DFT results

With HSEsol, we obtain for Sc2VRh5B2 (P4/mbm) a density of states within about 0.4 eV of the Fermi level of 0.183 states/eV per atom, a spin polarisation near the Fermi level of 18.74 % and a largest spin moment on one atom of 1.670 μB.

Calculations on a (100) slab of AuPdLaGe<sub>2</sub> (around 9 Å in thickness, indices relative to the ordered structure's axes) with MS-PBEl yield a density of states within about 0.2 eV of the Fermi level of 0.617 states/eV per atom.

Calculations on a W dopant on a U site in LiCaUF8 (I-4) (substituted fraction x = 1/4) with r2SCAN meta-GGA yield a net spin moment of the cell of 4 μB and a largest spin moment on one atom of 1.053 μB.

With HSE06 hybrid DFT, we obtain for AlAu<sub>4</sub> (I4/m) a computed band gap of 0.00 eV. As measured, AlAu4 (cubic) has a band gap of 0 eV (metallic, no gap).

With DFT (PBEsol), we obtain for a (110) slab of CuSc<sub>3</sub>O (Cmcm) (thickness t = 12.5 Å) a work function of 3.12 eV.

With DFT (PBEsol), we obtain for a (10-10) slab of In<sub>3</sub>AuCa<sub>3</sub>Ge<sub>2</sub> (P-62m) (thickness t = 6.3 Å) a work function of 3.53 eV.

Calculations on AuPd<sub>8</sub>Sr<sub>3</sub> (C2/m) with HSE06 hybrid DFT yield a density of states within about 0.4 eV of the Fermi level of 0.386 states/eV per atom.

Calculations on Ga<sub>3</sub>AlTeSeS<sub>2</sub> (Cm) with HSE06+D3(BJ) yield an onset of strong absorption (10 per μm) of 3.316 eV, a reflectance at 589 nm of 23.44 %, a refractive index at 589 nm of 2.876, an extinction coefficient at 589 nm of 0.052, a refractive index at 193 nm of 2.378 and an extinction coefficient at 193 nm of 2.361.

Calculations on a (100) slab of Ga<sub>2</sub>ZnAuBa (I-4m2) (thickness t = 6.9 Å) with DFT (PBEsol) yield a density of states within about 0.2 eV of the Fermi level of 0.622 states/eV per atom.

Calculations on GaZn<sub>3</sub>Y<sub>4</sub> (R-3m) with rVV10 yield a density of states within about 0.4 eV of the Fermi level of 0.835 states/eV per atom.

Calculations on a (110) slab of potassium tribromide (P-1) (thickness t = 10.9 Å) with optB86b-vdW yield an electron affinity of 4.64 eV.

With DFT-LDA, we obtain for a (100) slab of Mo<sub>2</sub>Y<sub>2</sub>Ge<sub>2</sub>C (C2/m) (thickness t = 4.6 Å) a density of states within about 0.2 eV of the Fermi level of 0.746 states/eV per atom.

Calculations on the (010) surface of Nb11Mo (Cmmm) (6.9 Å film) with r2SCAN meta-GGA yield a density of states within about 0.2 eV of the Fermi level of 1.263 states/eV per atom.

Calculations on a (101) slab of YMg<sub>5</sub> (thickness ≈ 13 Å, indexed as {301} in the underlying tetragonal cell, Cd substituted for the outermost Mg) with DFT-LDA yield a work function of 4.01 eV.

With r2SCAN meta-GGA, we obtain for In<sub>2</sub>PdZr (P4/mmm) a lattice constant a of 3.219 Å, a lattice constant c of 7.584 Å, a density of 9.027 g/cm³, a mean distance to the nearest neighbour of 2.894 Å and a shortest distance between two atoms of 2.820 Å.

Calculations on the neutral point defect v<sub>V</sub> in Ni<sub>4</sub>PdV (F-43m) (24-site supercell) with r2SCAN meta-GGA yield a mean outward shift of the defect site's first shell of neighbours of 0.020 Å and a largest shift of a host atom of 0.029 Å.